Computed values

We ran MACE-MPA-0 (machine-learned potential) on ordered MnHgSe0.5Te1.5 (space group P3m1, no. 156) and found that its volume per atom is 33.7 Å^3/atom. We ran rev-vdW-DF2 on HfTaW6S12Se4 (space group Imm2, no. 44) and found that its mean density of states in a window of roughly ±0.4 eV centred on EF is 0.189 states/eV per atom. We ran GW (G0W0@r2SCAN) on CaInCl3 (space group R3m, no. 160) and found that its calculated smallest direct gap is 6.119 eV. We ran DFT (r2SCAN) on LiBi2NbO6 (space group P21/c, no. 14) and found that its calculated bandgap is 2.74 eV. When MgMnSe2 (space group P4/mmm, no. 123) is calculated with DFT (PBEsol) (remark: not the ground state), the cell parameter a is 3.794 angstrom, the c-axis length is 16.21 angstrom, the ρ_calc is 5.063 g/cm³, the mean nearest-neighbour distance is 2.670 angstrom, the distance from manganese to the closest atom in its first coordination shell is 2.657 angstrom and the first-shell Mn bond distance (max.) is 2.687 angstrom. We ran TASK on MgGeN2 (space group Cm, no. 8) and found that its electron band mass is 0.26 m_0. When K3Ba6Bi2SbO3 (space group C2/m, no. 12) is calculated with hybrid DFT (HSE06), the cell parameter a is 13.10 angstrom, the b lattice parameter is 7.656 angstrom, the c-axis length is 9.320 angstrom, the ρ_calc is 5.434 g/cm³, the mean nearest-neighbour distance is 2.901 angstrom and the lattice parameter β (conventional cell) is 91.03 degrees. We ran r2SCAN+D3(BJ) on HgGaBr4 (space group P-1, no. 2) (ε_biax = +4.5% in the (001) plane, all other strains zero) and found that its strain energy Es is 7.052 meV/atom and its direction-averaged in-plane stress σip (positive for tension) is 0.722 GPa.